Calculated properties

crystal	space group	method	result
Ba-Zn compound Ba2Zn	I4/mmm	r2SCAN+rVV10	average Bader charge of Ba 0.75 e; average Bader charge of Zn -1.49 e
potassium magnesium manganese oxide KMg4Mn6O15	Im-3m	r2SCAN+U	average Bader charge of K 0.90 e; average Bader charge of Mg 1.76 e; average Bader charge of Mn 1.88 e; average Bader charge of O -1.28 e
Ni-Fe-Ga compound Ni2FeGa	Fm-3m	DFT (r2SCAN)	average Bader charge of Ni -0.36 e; average Bader charge of Fe 0.47 e; average Bader charge of Ga 0.25 e
yttrium antimonide Y3Sb	P42/n	r2SCAN+rVV10	average Bader charge of Y 0.78 e; average Bader charge of Sb -2.32 e
SrIn(PO4)2	C2/m	DFT (r2SCAN)	average Bader charge of Sr 1.73 e; average Bader charge of In 2.13 e; average Bader charge of P 3.88 e; average Bader charge of O -1.45 e
CaLaNi2Pt6B2	Cmmm	DFT (r2SCAN)	average Bader charge of Ca 1.44 e; average Bader charge of La 1.69 e; average Bader charge of Ni 0.07 e; average Bader charge of Pt -0.65 e; average Bader charge of B 0.32 e
Mg-Au-Bi compound MgAuBi	F-43m	r2SCAN+rVV10	average Bader charge of Mg 1.60 e; average Bader charge of Au -1.49 e; average Bader charge of Bi -0.11 e
Rb-Au-Ga compound RbAu4Ga4	I4/m	DFT (r2SCAN)	average Bader charge of Rb 0.78 e; average Bader charge of Au -0.77 e; average Bader charge of Ga 0.58 e
Y-Mg-Rh compound YMg2Rh2	P4/mbm	DFT (r2SCAN)	average Bader charge of Y 1.36 e; average Bader charge of Mg 1.53 e; average Bader charge of Rh -2.21 e
Sr-Ir-Cu compound Sr2Ir2Cu	Immm	DFT (r2SCAN)	average Bader charge of Sr 1.32 e; average Bader charge of Ir -1.20 e; average Bader charge of Cu -0.23 e
Y-Ni-Cd compound Y10NiCd3	P63/mmc	DFT (r2SCAN)	average Bader charge of Ni -2.89 e; average Bader charge of Cd -2.07 e
lithium actinium aluminum oxide Li2AcAlO4	I-42m	DFT (r2SCAN)	average Bader charge of Li 0.89 e; average Bader charge of Al 2.54 e; average Bader charge of Ac 2.25 e; average Bader charge of O -1.64 e
ZnSc2S4	Fd-3m	DFT (r2SCAN)	average Bader charge of Zn 1.02 e; average Bader charge of Sc 1.88 e; average Bader charge of S -1.20 e
Sc4CPSe2	P2/m	DFT (r2SCAN)	average Bader charge of Sc 1.71 e; average Bader charge of C -2.23 e; average Bader charge of P -1.85 e; average Bader charge of Se -1.37 e
TlHfPS5	P-1	r2SCAN+rVV10	average Bader charge of Tl 0.69 e; average Bader charge of Hf 2.21 e; average Bader charge of P 1.64 e; average Bader charge of S -0.91 e
barium calcium cobalt nitride BaCa4Co2N4	P4/ncc	DFT (r2SCAN)	average Bader charge of Ba 1.30 e; average Bader charge of Ca 1.43 e; average Bader charge of Co 0.05 e; average Bader charge of N -1.78 e
Nb2OsPtSn2	I-42d	DFT (r2SCAN)	average Bader charge of Nb 1.34 e; average Bader charge of Os -1.60 e; average Bader charge of Pt -1.76 e; average Bader charge of Sn 0.33 e
Sc-Ir-Au compound Sc4IrAu2	R-3m	DFT (r2SCAN)	average Bader charge of Sc 1.60 e; average Bader charge of Ir -2.01 e; average Bader charge of Au -2.19 e
lithium copper sulfide Li3CuS2	Ibam	DFT (r2SCAN)	average Bader charge of Li 0.88 e; average Bader charge of Cu 0.32 e; average Bader charge of S -1.49 e
SbN2Te2	C2/m	r2SCAN+rVV10	average Bader charge of Sb 0.65 e; average Bader charge of N -0.02 e; average Bader charge of Te -0.31 e
Hf5Al3C	P63/mcm	DFT (r2SCAN)	average Bader charge of Hf 1.15 e; average Bader charge of Al -1.23 e; average Bader charge of C -2.10 e
Mg-Mn-Rh compound Mg3MnRh4	Pmmm	DFT (r2SCAN)	average Bader charge of Mg 1.59 e; average Bader charge of Mn 0.77 e; average Bader charge of Rh -1.38 e
Ca(IO3)2·H2O	P21/c	DFT (r2SCAN)	average Bader charge of Ca 1.68 e; average Bader charge of H 0.62 e; average Bader charge of I 2.68 e; average Bader charge of O -1.18 e
lanthanum rhodium iridium silicide La2RhIr3Si4	P-4m2	DFT (r2SCAN)	average Bader charge of La 1.61 e; average Bader charge of Rh -0.79 e; average Bader charge of Ir -1.79 e; average Bader charge of Si 0.74 e
Sr-Ir-Ga compound Sr2IrGa	R3m	r2SCAN+rVV10	average Bader charge of Sr 0.96 e; average Bader charge of Ir -1.87 e; average Bader charge of Ga -0.05 e
thallium lead indium iodide Tl2PbIn2I6	C2/m	r2SCAN+rVV10	average Bader charge of Tl 0.58 e; average Bader charge of Pb 1.01 e; average Bader charge of In 0.63 e; average Bader charge of I -0.57 e
Ag2AuSiTe4	I-42m	r2SCAN+rVV10	average Bader charge of Ag 0.12 e; average Bader charge of Au -0.22 e; average Bader charge of Si 0.81 e; average Bader charge of Te -0.21 e
Ti2Pt3Ga	P2/m	DFT (r2SCAN)	average Bader charge of Ti 1.42 e; average Bader charge of Pt -1.21 e; average Bader charge of Ga 0.79 e
C14H13BrClN3O3	P-1	r2SCAN+rVV10	average Bader charge of C 0.31 e; average Bader charge of H 0.20 e; average Bader charge of O -1.20 e; average Bader charge of N -0.99 e; average Bader charge of Br -0.03 e; average Bader charge of Cl -0.26 e
tantalum iridium boride Ta2Ir3B5	Imm2	DFT (r2SCAN)	average Bader charge of Ta 1.64 e; average Bader charge of Ir -0.62 e; average Bader charge of B -0.29 e
tin arsenide SnAs2	Pa-3	r2SCAN+rVV10	average Bader charge of Sn 0.90 e; average Bader charge of As -0.45 e
lithium uranium fluoride Li2UF6	P-31m	r2SCAN+U	average Bader charge of Li 0.92 e; average Bader charge of U 2.89 e; average Bader charge of F -0.79 e